{"formula": "hexagonal lanthanum sesquioxide", "case": "Y–vacancy complex (Y_La–v_O), defect charge 0, at the O position coordinated by 6 lanthanum atoms at 2.73 Å", "xc": "DFT (r2SCAN)", "remark": "such values missed their lab check", "initial-state O 1s binding-energy shift from the perfect crystal (mean over 2 atoms 4.2 Å from the defect's centre) [eV]": -0.01, "initial-state O 1s binding-energy shift from the perfect crystal (one atom 6.5 Å from the defect's centre) [eV]": 0.05}
{"formula": "the reaction CH2CCH2* → CH2CCH* + H* on Pt(111)", "xc": "harmonic transition-state theory on rev-vdW-DF2", "remark": "this method missed its lab check on barriers", "log10 of the forward rate constant in s⁻¹ (200 °C)": 6.2, "log10 of the forward rate constant in s⁻¹ (300 °C)": 7.4, "log10 of the forward rate constant in s⁻¹ (400 °C)": 8.2, "log10 of the backward rate constant in s⁻¹ (300 °C, per site at unit coverages)": 6.2, "log10 of the reaction probability per collision from the gas (300 °C)": 0.0}
{"formula": "amorphous In-Ga-Zn-O (In:Ga:Zn = 1:1:2)", "case": "Zn atom (with a share of the trapped electrons; neighbours O at 1.99, 2.02 and 2.13 Å; nearest metal Zn at 2.50 Å; 1.62 Å from the defect) at an O vacancy (charge 0; the missing O was bonded to 1 In and 2 Zn; nearest metals Zn at 1.6 Å, Zn at 1.6 Å, In at 2.1 Å, Zn at 2.8 Å and In at 3.0 Å)", "xc": "DFT (r2SCAN)", "remark": "not checked against measurements; a learned potential made the glass; with the core hole its sign may differ", "initial-state Zn 1s binding-energy shift (relative to its element's mean in the defect-free film) [eV]": 0.69, "initial-state Zn 1s binding-energy shift (relative to the same atom without the defect) [eV]": 0.96}
{"formula": "cubic boron monoarsenide", "sg": "F4̄3m", "case": "substitutional Zn on the B site, most favourable atomic arrangement for each defect charge", "xc": "DFT (r2SCAN)", "remark": "not checked against measurements", "lowest principal value of the elastic dipole (positive if it expands the crystal) (charge 0) [eV]": 7.4, "middle principal value of the elastic dipole (positive if it expands the crystal) (charge 0) [eV]": 15.2, "highest principal value of the elastic dipole (positive if it expands the crystal) (charge 0) [eV]": 15.2}